Fe5O7F3 (space group Pmn2_1, orthorhombic) | HSE06 | calculated band gap: 1.32 eV
KBrCl6 (space group C2/m) | HSE06 | calculated band gap: 3.19 eV
Ho3TaO7 (space group C2221) | GW (G0W0 from r2SCAN) (remark: 4f levels left out) | calculated band gap: 5.76 eV
SmLi2SbSe4 (space group P2/m, monoclinic) | HSE06 (remark: 4f levels left out) | calculated band gap: 1.52 eV
In2Zn2Ag7 (space group Imm2, orthorhombic) | r2SCAN | calculated band gap: 0.00 eV
Pu2TlCl6 (space group P-31m, trigonal) | HSE06 | calculated band gap: 0.58 eV
Ca3RhZn3 (space group C2/m) | r2SCAN | calculated band gap: 0.00 eV
C15H8ClNO2 (space group P-1, triclinic) | HSE06 | calculated band gap: 3.26 eV
VCa2O4 (space group Pbam, orthorhombic) | HSE06 | calculated band gap: 3.15 eV
Bi4Ba8O17 (space group I4mm, tetragonal) | HSE06 | calculated band gap: 1.68 eV
BaMg2V2O8 (space group I41/acd) | HSE06 | calculated band gap: 5.22 eV
MgCoTi(PO4)3 (space group R3c) | HSE06 | calculated band gap: 3.04 eV
NdNaP4O12 (space group P2_1/c, monoclinic) | HSE06 (remark: 4f levels left out) | calculated band gap: 7.68 eV
CdPb5Br12 (space group C2/m, monoclinic) | r2SCAN+rVV10 | calculated band gap: 3.04 eV
BiK2Rb4Sb (space group P-6m2, hexagonal) | r2SCAN+rVV10 | calculated band gap: 0.41 eV
AuLaCaSe3 (space group Cmcm, orthorhombic) | HSE06 | calculated band gap: 1.91 eV
NbRhSr4O8 (space group Cmmm, orthorhombic) | GW (G0W0 from r2SCAN) | calculated band gap: 3.17 eV
ZnBa2Si2O7 (space group C2/c, monoclinic) | HSE06 | calculated band gap: 5.92 eV
Ni(C2H8N2)(C2O4) (space group C2/m, monoclinic) | r2SCAN+rVV10 | calculated band gap: 2.18 eV
UAgErS4 (space group Imma, orthorhombic) | HSE06 (remark: 4f levels left out) | calculated band gap: 1.97 eV
LaAg2Zn5 (space group Immm) | r2SCAN | calculated band gap: 0.00 eV
Mn4Cu3BiO12 (space group Im-3, cubic) | HSE06 | calculated band gap: 0.00 eV
YMnFeO5 (space group Pbam) | HSE06 | calculated band gap: 2.41 eV
Tl3BiSb2Te6 (space group C2/m) | HSE06 | calculated band gap: 0.40 eV
LuSeF (space group Pnma, orthorhombic) | HSE06 | calculated band gap: 3.95 eV
Sc2NiN2 (space group I4/mmm, tetragonal) | HSE06 | calculated band gap: 0.00 eV
Rb2Co(H2P2O7)2·2H2O (space group P-1) | HSE06 | calculated band gap: 5.15 eV
spinel mercury indium sulfide | HSE06 | calculated band gap: 1.42 eV [expt.: band gap = 2.0 eV (spinel, 300 K, direct, optical)]
SnMgP14 (space group Pnma, orthorhombic) | r2SCAN | calculated band gap: 1.58 eV
Ca2Rb3Br2Cl5 (space group I4/mmm, tetragonal) | HSE06 | calculated band gap: 5.89 eV
TlCrCl3 (space group Pnma) | HSE06 | calculated band gap: 2.67 eV
AlAuTe2 (space group P1, triclinic) | r2SCAN+rVV10 | calculated band gap: 1.17 eV